Computed values

When zinc blende AlN with Zn on 25% of the cation sites and Ge on 25% of the cation sites (stress-free, one quasi-random Al24Zn12Ge12N48 cell) is calculated with r²SCAN+rVV10 (remark: not checked against measurements), the lattice constant a is 4.431 Å.
We ran r2SCAN on In-substituted GaN in the layered hexagonal phase, kept flat, with In at 8.33% cation-site occupancy (Ga₄₄In₄N₄₈ SQS supercell, one configuration, coherent with wurtzite (0001) at -2% biaxial strain) (remark: not checked against measurements) and found that its lattice constant a is 3.150 Å and its lattice constant c is 5.719 Å.
When Ga-doped rutile TiO₂ with 2 Ga replacing Ti and 1 O vacancy per 8 formula units (pseudomorphic (110) film on RuO₂, lowest-energy arrangement identified, space group P1, parent rutile axes, a ≤ b) is calculated with r²SCAN+rVV10 (remark: not checked against measurements; for one orientation of the dopants; the film keeps a shear from its dopants' order), the lattice constant a is 4.485 Å, the lattice constant b is 4.497 Å and the lattice constant c is 3.106 Å.
When layered hexagonal (held flat) Al0.75Sc0.25N with Zr on 6.25% of the cation sites and compensating vacancies on 2.08% of the cation sites (clamped to the wurtzite phase's (0001) plane at -1% biaxial strain, one quasi-random Al32Sc12Zr3N48 cell) is calculated with r²SCAN+rVV10 (remark: not checked against measurements), the lattice constant a is 3.243 Å and the lattice constant c is 4.561 Å.
When perovskite-phase SrZrO₃ with 1 magnesium substituted for zirconium and 1 oxygen vacancy for every 8 formula units (lowest-energy configuration found, zero stress, space group P1, pseudocubic axes with a ≤ b ≤ c) is calculated with LDA (remark: not checked against measurements), the lattice constant a is 4.041 Å, the lattice constant b is 4.042 Å, the lattice constant c is 4.048 Å, the volume per formula unit is 66.12 Å³, the mean bond angle at the anions that join octahedra is 154.9 degrees and the largest deviation of a cell angle from 90° is 0.4 degrees.
We ran LDA on Sr/Nb co-substituted Pca2₁ ZrO₂ (Sr on 3.12% of cation sites, Nb on 6.25% of cation sites) (zero stress, one Zr₂₉Nb₂SrO₆₄ special quasirandom structure (SQS)) (remark: not checked against measurements) and found that its lattice constant a is 5.220 Å, its lattice constant b is 5.021 Å and its lattice constant c is 5.039 Å.
When La/Mo co-substituted Pca2₁ Hf₀.₅Zr₀.₅O₂ (La on 12.5% of cation sites, Mo on 6.25% of cation sites) (zero stress, one Hf₁₃Zr₁₃La₄Mo₂O₆₄ special quasirandom structure (SQS)) is calculated with r2SCAN (remark: not checked against measurements), the lattice constant a is 5.368 Å, the lattice constant b is 5.136 Å and the lattice constant c is 5.159 Å.
When wurtzite ZnS with Mg on 41.7% of the cation sites (stress-free, one quasi-random Zn28Mg20S48 cell) is calculated with PBEsol (remark: not checked against measurements), the lattice constant a is 3.878 Å and the lattice constant c is 6.315 Å.